Formula & Space group & Method & Remark & Result \\
\hline
HfRuTe & F-43m & WC & - & G_VRH 60.98 GPa; VRH Young's modulus 161.4 GPa; elastic stiffness constant C11 241.6 GPa; elastic stiffness constant C12 107.1 GPa; elastic stiffness constant C44 57.14 GPa \\
trigonal SbGa₃N₂As₂ & P3m1 & PET-MAD-S 1.6 (machine-learned potential) & doubtful: this method may have relaxed the cell to another structure than the given one & G_VRH 23.15 GPa; VRH Young's modulus 60.67 GPa; elastic stiffness constant C11 100.7 GPa; elastic stiffness constant C12 35.34 GPa; elastic stiffness constant C13 27.68 GPa; elastic stiffness constant C33 97.77 GPa \\
Mg5Se2Te3 & R3m & PET-MAD-S 1.6 (machine-learned potential) & - & G_VRH 15.18 GPa; VRH Young's modulus 40.37 GPa; elastic stiffness constant C11 63.99 GPa; elastic stiffness constant C12 28.95 GPa; elastic stiffness constant C13 25.02 GPa; elastic stiffness constant C33 69.71 GPa \\
tetragonal AlB₄N₅ & I4̄m2 & PET-OMAD-S (machine-learned potential) & - & G_VRH 234.2 GPa; VRH Young's modulus 563.2 GPa; elastic stiffness constant C11 715.2 GPa; elastic stiffness constant C12 46.83 GPa; elastic stiffness constant C13 171.4 GPa; elastic stiffness constant C33 633.0 GPa \\
orthorhombic Mg₂La₃Ga & Cmmm & PET-OMat-S (machine-learned potential) & - & G_VRH 18.89 GPa; VRH Young's modulus 48.49 GPa; Hill-averaged Poisson ratio 0.284; v_L (polycrystal) 3.533 km s⁻¹; polycrystalline shear wave velocity 1.941 km s⁻¹; θ_D from elastic constants 208.4 K \\
Lu4N2O3 & C2/m & MACE-MPA-0 (machine-learned potential) & - & G_VRH 68.29 GPa; VRH Young's modulus 176.0 GPa; Hill-averaged Poisson ratio 0.289; v_L (polycrystal) 4.815 km s⁻¹; polycrystalline shear wave velocity 2.624 km s⁻¹; θ_D from elastic constants 357.9 K \\
orthorhombic scandium monosilicide (ScSi) & Pnma & PET-OMAD-S (machine-learned potential) & - & G_VRH 75.77 GPa; VRH Young's modulus 182.3 GPa; Hill-averaged Poisson ratio 0.203; v_L (polycrystal) 7.681 km s⁻¹; polycrystalline shear wave velocity 4.688 km s⁻¹; θ_D from elastic constants 592.7 K \\
orthorhombic TaW₅ & Cmmm & SevenNet-l3i5 (machine-learned potential) & - & G_VRH 81.17 GPa; VRH Young's modulus 223.4 GPa; Hill-averaged Poisson ratio 0.376; v_L (polycrystal) 4.692 km s⁻¹; polycrystalline shear wave velocity 2.090 km s⁻¹; θ_D from elastic constants 276.4 K \\